Simulation summary

We ran r2SCAN+rVV10 on Pca2₁ ZrO2 with 6.25% Gd on cation sites, compensated by vacancies on 1.56% of O sites (clamped to the polar phase's (111) plane at -1% biaxial strain, in its own lowest orientation, one quasi-random Zr30Gd2O63 cell) and found that its cell volume per cation is 34.09 Å^3 and its average biaxial film stress σ_f (compressive negative) is -3.0 GPa.

When the reaction Al(CH3CH(CH2)CH3)2* + RhF6* → Al(CH3CH(CH2)CH3)2F* + RhF5* on Al/Rh-terminated RhAl(110) is calculated with harmonic transition-state theory on optB88-vdW//rev-vdW-DF2 (remark: the same calculation in rev-vdW-DF2 missed its lab check on barriers; further bonds break past the saddle), the log10 of the site-normalized backward rate constant in s⁻¹ at unit coverages, 300 °C is -23.0.

When HBr adsorbed on GaN(0001), with OH on three in four of the top Ga atoms and H2O on the rest (coverage 0.95 per nm², reacted: split into Br (unbound) and H (on O), 1 Br-H bond opened) is calculated with r2SCAN+rVV10 (remark: not checked against measurements; the slab has an unscreened polarization field; the surface is metastable, as it has a lower form; other products may be lower), the ΔE_ads, reactive, from the gas phase (exothermic < 0) is -1.08 eV.

When the reaction H* + H* → H2(g) (recombinative desorption) with one atom from each of two neighbouring top atoms that aren't dimerised (GeH-H and GeH-H) on H-covered Si(001)-2×1, with its top layer of Ge (2.36 nm² cell) is calculated with HSE06-D3(BJ)//r2SCAN+rVV10 (remark: not checked against measurements), the energy of reaction to the separated products is -0.02 eV, the pre-desorption reaction energy (to adsorbed products) is -0.08 eV and the E_des (product) is 0.06 eV.

When S at the Σ9 (111)/(-1-15)[1-10] asymmetric tilt grain boundary in fcc Cu (substituting for Cu 0.3 Å from the boundary plane, one solute atom per 1.00 nm²) is calculated with DFT-r2SCAN (remark: this method missed its lab check), the segregation energy relative to a substitutional site in bulk Cu (negative = favorable segregation) is -0.65 eV.

We ran DFT-r2SCAN on a substitutional hafnium impurity at the aluminum site paired with an aluminum vacancy in AlN (in the lowest form on its migration path) (remark: a rival form or path lies close; not checked against measurements) and found that its relaxation volume in charge state -2 with the Fermi level at the valence band maximum is 9.9 Å^3 and its V_rel (q = -2, E_F = CBM) is -3.6 Å^3.

When gaseous IrI3 (name: iridium triiodide) is calculated with ωB97M-V without VV10//ωB97X-D3(BJ) (remark: not checked against measurements; a ground state's spin is unsure), the mean electronic polarisability at zero frequency is 22.5 Å^3.

We ran PBEsol + Boltzmann transport with a constant mean free path on Nb4N5 [I4/m] (r2SCAN structure) (remark: the same calculation in r2SCAN missed its lab check; so anisotropic that a polycrystal's value can lie far from the mean) and found that its low-field ordinary Hall constant at 295 K for a field applied along the a direction (positive if hole-like) is -2.35 ×10⁻¹⁰ m³/C, its ordinary Hall resistivity per unit field ρ_H/B at 295 K for weak B along c (negative for electron-like conduction) is -9.61 ×10⁻¹⁰ m³/C and its direction-averaged ordinary low-field Hall coefficient R_H at 295 K (negative for electrons) is -4.77 ×10⁻¹⁰ m³/C.